Simulation summary

Task: estimate the scalar-relativistic r2SCAN result for a single gas-phase pair of neutral Mg and Y atoms (lowest state found, a positive value means Y is the positive end of the dipole).
Answer: μ at 0.2 Å separation -1.38 D, μ at 0.25 Å separation 2.14 D, μ at 0.3 Å separation 2.44 D, μ at 0.35 Å separation 2.87 D, μ at 0.4 Å separation 3.42 D and μ at 0.45 Å separation 4.06 D

Q: What does HSE06 ΔSCF on r2SCAN+rVV10 geometries give for a C atom (bonded to 3 H and Al) of intact adsorbed AlMe on α-cristobalite SiO2(101) surface with 4.9 single silanol groups per nm² (0.61 nm⁻² coverage) (remark: not checked against measurements)?
A: The core-level C 1s binding-energy shift (relative to C bonded to 3 H and Al in gaseous AlMe) is -1.00 eV.

Q: What does r2SCAN on HSE06 geometries give for the C-vacancy pair (CAl–VAl) in α-Al2O3 in R-3c (charge -1, spin 1/2, about C1 symmetry, nucleus: Al with 6 O at 1.84 to 1.98 Å, 1.87 Å from the atom with the most spin)?
A: The ²⁷Al C_Q is -1.72 MHz and the Voronoi spin population of the atom is -0.005 electrons.

Task: estimate the rev-vdW-DF2//r2SCAN+rVV10 result for the reaction NH2* + BuSH → SBu* + NH3 (BuSH = butanethiol) on Si(100)-(2×1) surface with one NH2 and one H per dimer and all NH2 groups aligned on one side of the row (supercell area of 1.18 nm²) (remark: r2SCAN+rVV10 missed its lab check on barriers).
Answer: activation barrier relative to the adsorbed state 0.43 eV and energy of the transition state with respect to the separated reactants -0.10 eV

Q: What does rev-vdW-DF2 give for cyclo[CH2CH2CH2CH2CHCH](ads) on Al3Ti(110), Al-terminated (remark: this method missed its lab check on binding energies)?
A: The harmonic ΔG_ads at 200 °C, 10 Pa is 0.61 eV, the harmonic ΔG_ads at 300 °C, 10 Pa is 0.85 eV and the harmonic ΔG_ads at 400 °C, 10 Pa is 1.08 eV.

Q: What does B3LYP-D4/C-PCM give for HF-mediated Si–N bond cleavage in the SiH(OH)2-NHSiH3 cluster model of SiN_x in water (microsolvated by 3 extra waters, 1 mol/L etchant, associative route) (remark: this method missed its lab check; ωB97M-V's Si-N barriers are far below those from measured etch rates)?
A: The Gibbs free energy rise ΔG (25 °C, between the two barrier-defining points of ωB97M-V) is 56.5 kJ mol⁻¹.

Task: estimate the r2SCAN with half a core hole result for an O atom (neighbours Ga at 1.87 Å (which has 4 O), Zn at 1.92 Å (3 O), Zn at 2.08 Å (4 O), Zn at 2.19 Å (5 O)) in am-InGaZnO4 (quenched structure 8, no defects, broadening of 1 eV, energy axis shifted so the ZnO peak matches experiment) (remark: such values missed their lab check; a learned potential made the glass).
Answer: E_onset (O K-edge, σ = 0.25 Mb) 532.09 eV, intensity-weighted mean energy of the O K-edge absorption (528–548 eV) 538.94 eV, O K-edge XAS peak position (1st of 4 peaks) 534.1 eV, O K-edge XAS peak position (peak 2 of 4) 535.9 eV, O K-edge absorption peak energy (3rd of 4 peaks) 541.8 eV and photon energy of the 4th of 4 absorption maxima at the oxygen K edge 545.8 eV

Q: What does rev-vdW-DF2//r2SCAN+rVV10 give for the reaction F(g) → F(surface) on initially bare Cu(110), after adsorbing 22.3 F per nm² (0.72 nm² cell) (remark: r2SCAN+rVV10 missed its lab check; a rebuilt layer, which a real surface needn't reach)?
A: The coverage-averaged reaction energy, 0 → this coverage is -3.74 eV.

Task: estimate the LAK on r2SCAN geometries result for an O atom (bonded to 3 In and 1 Ga; 3.18 Å from the defect) at interstitial H (charge -1; as H on metal; nearest metals In at 1.9 Å, In at 2.1 Å, In at 2.9 Å, In at 3.0 Å and Zn at 3.4 Å) in amorphous In-Ga-Zn oxide (In:Ga:Zn = 4:1:1) (remark: such values missed their lab check; a learned potential made the glass; usually not the lowest form at this charge).
Answer: C_Q (e²qQ/h) of ¹⁷O 1.60 MHz

Q: What does GGA-PBEsol give for Mo in Im-3m (stretched along [111] with all other stress components relaxed to a constant 2 GPa hydrostatic tension, stress and strain in excess of their hydrostatic values)?
A: The true stress at 1% elongation is 2.69 GPa, the true stress at 2.5% elongation is 6.35 GPa, the true stress at 5% elongation is 11.5 GPa, the true stress at 7.5% elongation is 15.9 GPa, the true stress at 10% elongation is 19.7 GPa and the true stress at 12.5% elongation is 22.5 GPa.

Q: What does transition-state theory on r2SCAN+rVV10 give for the reaction C4H10N* → C4H8 + NH2* at a full inhibitor layer of butylamine (bound by BuNH2 → C4H10N* + ½ H2; 6.1 per nm²) on clean (110) facet of W (supercell area of 1.48 nm²) (remark: this method missed its lab check on layers' densities and losses; with estimated vibrations)?
A: The log10 of the forward pre-exponential factor (in s⁻¹) at 250 °C is 13.1 and the log10 k_fwd (k_fwd in s⁻¹) at 250 °C is -2.2.

Q: What does RPBE on rescaled rev-vdW-DF2 geometries give for Ag substituting for one Rh atom at a depth of 4.0 Å in Rh(110) (remark: the same calculation in rev-vdW-DF2 missed its lab check on pure metals)?
A: The E_sub (Ag replacing Rh, solid Ag and Rh as references) is 1.06 eV and the segregation energy relative to the equivalent site 5.2 Å below the surface (negative if this site is favored) is -0.05 eV.

Task: estimate the HSE result for a Ga dangling bond back-bonded to three As atoms near the Al2O3/In0.5Ga0.5As(110) interface (1.1 Å into In0.5Ga0.5As from interface 1 (top (110) face of In0.5Ga0.5As, in contact with Al2O3)) (remark: one site in one model; one charge is only metastable; this method failed its lab check on Si and SiC).
Answer: defect transition level above the valence band of In0.5Ga0.5As for charge 0 → +1, without lattice relaxation after the transition 0.30 eV, E(q = +1, geometry of q = 0) − E(q = +1, relaxed geometry) 0.72 eV and total mass-weighted displacement, +1/0 6.4 amu^½ Å

Q: What does r2SCAN-D4//ωB97X-D3(BJ) give for gaseous CF3NF2 (name: pentafluoromethylamine)?
A: The AIE is 10.92 eV.

Task: estimate the LAK + defect scattering theory result for interstitial O in Ta2Si in I4/mcm (remark: not checked against measurements; spin-orbit coupling would change it).
Answer: Δρ_0,avg/c in the dilute limit 25.4 μΩ cm per at.%

Q: What does LAK on r2SCAN geometries give for the nearest metal to an H on metal at interstitial H (charge -1) in amorphous In-Ga-O with In:Ga = 1:1 (remark: such values missed their lab check, which had only other elements; a learned potential made the glass; some sites include a lasting rearrangement of the glass; most sites probably have a lower form)?
A: The mean magnitude of the ¹¹⁵In quadrupolar coupling constant C_Q over 6 sites where that atom is In is 262 MHz, the ¹¹⁵In quadrupole coupling e²qQ/h (C_Q), smallest magnitude among 6 sites occupied by In is 175 MHz, the largest absolute ¹¹⁵In quadrupole coupling constant C_Q among 6 sites where the atom is In is 399 MHz and the standard deviation (1σ) of the magnitude of the ¹¹⁵In quadrupolar coupling constant C_Q over 6 In sites is 90 MHz.

Q: What does rev-vdW-DF2 on r2SCAN+rVV10 geometries give for one Bi atom on free-standing pristine monolayer GaS (remark: the same calculation in r2SCAN+rVV10 missed its lab check)?
A: The E_b at the lowest-energy site, relative to the free atom (positive = bound) is 0.24 eV and the E_TS − E_free atom for penetration through the sheet is 2.78 eV.

Task: estimate the ωB97M-V//r2SCAN+rVV10 result for N2 adsorbed on Si0.5Ge0.5(100)-(2×1), with one H on each dimer atom (coverage 0.82 per nm², intact) (remark: not checked against measurements; one random arrangement of the alloy).
Answer: electronic adsorption energy ΔE_ads, exothermic negative -0.15 eV

Task: estimate the G0W0@r2SCAN + r2SCAN relaxation energies result for a Pt dopant on a Zr site (PtZr) in ZrO2 in P42/nmc (remark: spin-orbit coupling matters here, and is left out; less sure for a partly filled d or f shell; the host's gap may be too narrow; not converged with the cell's size; not checked against measurements).
Answer: (+/0) charge transition level above the VBM 1.49 eV, (0/2-) charge transition level above the VBM 3.07 eV and (2-/4-) charge transition level above the VBM 4.22 eV

Q: What does r2SCAN + transition-state theory with r2SCAN vibrations give for HfAl in Cmcm (stoichiometric compound) (remark: this method missed its lab check on diffusion in compounds; a lower path may exist)?
A: The local Arrhenius slope −k_B ∂ln D/∂(1/T) at 300 °C for net-transport, non-tracer D of Hf along c is 4.32 eV, the log₁₀ of the c-axis Hf diffusivity for net mass transport (not the tracer diffusivity) in cm²/s at 100 °C is -59.4, the log₁₀ of the c-axis Hf diffusivity for net mass transport (not the tracer diffusivity) in cm²/s at 300 °C is -39.1, the log₁₀ of the c-axis Hf diffusivity for net mass transport (not the tracer diffusivity) in cm²/s at 400 °C is -33.5, the pre-exponential factor of the net-transport (non-tracer) diffusion coefficient of Hf along the c axis is 0.07 cm²/s and the activation volume of the non-tracer, net-transport diffusivity of Hf in the [001] direction is 0.69 atomic volumes.

Q: What does CCSD(T)//PBE0-D3(BJ) give for the gas-phase reaction Zn(NMe2)2 + H2S → Zn(NMe2)(SH) + HNMe2 (remark: not checked against measurements)?
A: The enthalpy change of the reaction at 298 K is -73.0 kJ mol⁻¹.

Q: What does RPBE on rescaled PBEsol geometries give for the open step along [11-2] on the (111) surface of CoSi2 (C1 (fluorite) structure, non-reconstructed stepped (153) surface, whole Si-Co-Si sandwich outermost, stoichiometric one-layer steps between 5.6 Å terraces, energetically second most favourable edge in PBEsol halfway between the chemical potential limits, edge coordination down to 5 at Si) (remark: the same calculation in r2SCAN+rVV10 missed its lab check)?
A: The step formation energy E_step per unit cell along the step is 1539 meV and the step formation energy β per unit length is 233.3 meV/Å.

Q: What does HSE give for H interstitial near the amorphous Al2O3/amorphous InGa3Zn2O8 interface (host a-Al2O3, depth from interface 2: 4.1 Å, bonded neighbors: 1 O at q = +1, 2 Al at q = -1) (remark: one site in one model; its depth differs with its charge)?
A: The net spin magnetic moment in charge state -1 is 0.00 μ_B, the closest-neighbor bond length of the H atom, to Al, charge state -1 is 1.716 angstrom and the intrinsic atomic orbital charge, H atom, q = -1 is -0.28 e.

Q: What does GGA-PBEsol give for the (243) Al3Sc surface (L12 structure, unreconstructed, vicinal to (111), lowest-energy edge termination in PBEsol at midway chemical potentials, whose least coordinated atom is Sc with 6 neighbours, with 0.33 more Sc atoms per period than the crystal and its terraces would have) (remark: not checked against measurements)?
A: The electron work function is 3.78 eV.

Q: What does r2SCAN with half a core hole give for an O atom (neighbours Ga at 1.82 Å (which has 4 O), Zn at 1.87 Å (4 O), Ga at 1.88 Å (3 O); 3.06 Å from the defect) at an O vacancy (charge 0; the missing O was bonded to 3 Ga; nearest metals Ga at 1.4 Å, Ga at 1.7 Å, Ga at 1.9 Å, Zn at 3.5 Å and Zn at 3.5 Å) in amorphous In-Ga-Zn oxide (In:Ga:Zn = 1:3:2) (remark: such values missed their lab check; a learned potential made the glass)?
A: The O K-edge XANES onset shift (same atom, with defect minus without) is -0.76 eV and the E_centroid(with defect) − E_centroid(without defect) for the same atom's O K-edge absorption is -0.01 eV.

Task: estimate the r2SCAN-D4//ωB97X-D3(BJ) result for SeH⁺ formation from gas-phase SeHF (e⁻ + SeHF → SeH⁺ + F + 2e⁻) (remark: not checked against measurements).
Answer: thermochemical threshold at 0 K 13.07 eV

Task: estimate the LAK on r2SCAN geometries result for an O atom (bonded to 1 In and 2 Ga at 1.82 to 2.16 Å) in amorphous In-Ga-O with In:Ga = 1:5 (defect-free quenched configuration #2) (remark: such values missed their lab check; a learned potential made the glass).
Answer: C_Q (e²qQ/h) of ¹⁷O 5.64 MHz

Task: estimate the ωB97M-V/C-PCM//B3LYP-D4 with no outer waters and a literature proton hydration energy result for the aqueous equilibrium C3H5N2⁺ ⇌ C3H4N2 + H⁺ (ligand, in any protonation state: imidazole) (remark: the same calculation in ωB97M-V/SMD missed its lab check).
Answer: pKa value at 25 °C 3.8

Task: estimate the r²SCAN result for an O atom (bonded to 3 In; to 3 In and 1 Zn without the defect; 2.69 Å from the defect) at interstitial H (charge -1; as H on metal; nearest metals Zn at 1.6 Å, In at 1.9 Å, In at 2.4 Å, In at 3.1 Å and In at 3.2 Å) in amorphous In-Ga-Zn oxide (In:Ga:Zn = 4:2:3) (remark: not checked against measurements; a learned potential made the glass; usually not the lowest form at this charge; includes a lasting rearrangement of the glass; without the cell's charged background, about 0.2 eV higher per unit of positive charge; with the core hole its sign may differ).
Answer: initial-state O 1s core-level binding energy shift relative to the O average in the defect-free film -0.73 eV and O 1s BE shift (initial state only, same atom, defective minus pristine) -0.35 eV

Q: What does r2SCAN (VASP) give for N on Si's site at the quadruple Shockley stacking fault (4,4) on (0001) in SiC in P63mc (charge state +1 in 4H, measured from its bulk cubic site on whichever side of the polar fault is lower in energy, Zhdanov numbers listed towards the Si-terminated face) (remark: not checked against measurements; uncertain by about 0.01 eV from the potential step across the fault)?
A: The E_site (hexagonal stacking, 0.9 Å from the fault midplane toward the anion face) is 0.179 eV, the E_site at d = 1.6 Å from the fault center (cation-face side, cubic layer) is 0.107 eV, the site energy at 3.5 Å from the fault center toward the anion face (cubic stacking) is 0.122 eV, the E_site at d = 4.1 Å from the fault center (cation-face side, cubic layer) is 0.176 eV and the site energy ΔE in a hexagonal (h) stacking environment, 14.2 Å from the centre of the planar defect towards the cation-terminated face is 0.315 eV.

Q: What does r2SCAN-D4/SMD//B3LYP-D4 give for hydrolytic Si–O bond scission by H3O⁺ in aqueous acid for silicon oxynitride modeled as the Si(OSiH3)2(NH2)-OSiH3 cluster (microsolvated by 3 extra waters, 1 mol/L etchant, associative route) (remark: this method missed its lab check; the change with temperature is unreliable)?
A: The common logarithm of the transition-state theory (TST) rate per bond per second in 1 molar etchant at 80 °C is 7.2 and the common logarithm of the transition-state theory (TST) rate per bond per second in 1 molar etchant at 160 °C is 6.3.

Task: estimate the harmonic transition-state theory on rev-vdW-DF2 result for the reaction SiH2F* → SiHF* + H* on Mo/Si-terminated tetragonal MoSi2(110) (remark: this method missed its lab check on barriers).
Answer: log10 of the forward rate constant in s⁻¹ at 200 °C 9.9, log10 of the forward rate constant in s⁻¹ at 300 °C 10.5, log10 of the forward rate constant in s⁻¹ at 400 °C 10.9 and log₁₀(k_−1/s⁻¹), reverse step, per site with θ = 1 for each reacting adsorbate, T = 300 °C 9.0